Calculated properties

Task: estimate the HSE06 at r2SCAN's lattice result for the $\mathrm{Si_{Al}}$–$\mathrm{O_{N}}$ center in 2H-AlN (Cs geometry, charge q = 0).
Answer: mean separation of the defect's oxygen atom from 3 neighbouring aluminum atoms 1.795 Å and mean separation of the defect's silicon atom from 3 neighbouring nitrogen atoms 1.848 Å